La2ZrS5 (Pnma) | DFT-HSE06 | calculated E_gap: 1.85 eV
In4(P2S6)3 (#14) | BLYP (remark: it relaxed far from the starting structure) | unit-cell parameter a: 12.618 angstrom | cell length b: 10.946 angstrom | unit cell dimension c: 19.090 angstrom | lattice parameter β: 100.99 deg